| Formula | Space group | Case | Functional | Remark | Result |
|---|---|---|---|---|---|
| Sn2Ir2Mg | Pmmn | neutral Mg monovacancy, 30-atom cell | r2SCAN meta-GGA | - | electronic density of states near the Fermi level (within about 0.4 eV) 0.395 states/eV per atom |
| Al4InCuO8 | F-43m | - | HISS | doubtful | computed largest energy gap near the Fermi level 2.615 eV |
| V4ZnC2S | P-6m2 | neutral Zn vacancy, 32-atom cell | r2SCAN meta-GGA | - | average outward movement of the atoms coordinating the defect site -0.007 angstrom; max. displacement of host atoms 0.044 angstrom |
| V2Sr3O8 | R-3m | Bi at the vanadium position, 1 in 4 | DFT (PBEsol) | - | ΔE_sub 8.10 eV |
| BiSc2LiO6 | R3 | neutral Cu in an interstitial position, 40-atom cell | HSE06 hybrid DFT | - | max. displacement of host atoms 0.779 angstrom |
| NbAu2 | P6/mmm | Cd substituting for Au, 1 in 18 | DFT-LDA | doubtful: it includes the strain energy of another functional's geometry | ΔE_sub 0.70 eV |
| K3Cs3Te2SSe3 | R3 | - | r2SCAN meta-GGA | - | volume 42.8 Å³/atom |
| Ni9Hf2Y | C2/m | neutral antisite Hf on the Ni sublattice (site 3 of 3), 36-atom cell | r2SCAN meta-GGA | - | average outward movement of the atoms coordinating the defect site 0.065 angstrom; max. displacement of host atoms 0.177 angstrom |
| Zn3LaGe | Fmm2 | - | WC | - | electronic density of states near the Fermi level (within about 0.4 eV) 0.273 states/eV per atom |
| Pt4Cu5 | I4/mmm | (001) surface, 3.8 Å film | WC | doubtful: it includes the strain energy of another functional's geometry | surface formation energy 2.36 J m⁻² |
| delafossite InCuO2 | - | Pd at the In position, 1 in 7 | DFT (PBEsol) | doubtful | computed largest energy gap near the Fermi level 0.601 eV |
| Ga3V | I4/mmm | Al at the Ga position (site 2 of 2), 1 in 27 | DFT (PBEsol) | - | electronic density of states near the Fermi level (within about 0.4 eV) 0.334 states/eV per atom |